1. Al7BN8 in Cm, interstitial Ti, an ordered alloy: r²SCAN (remark: the guest may have taken a host atom's site) shortest Ti–N separation, defect charge +2 1.95 Å, shortest Ti–N separation, defect charge +1 2.06 Å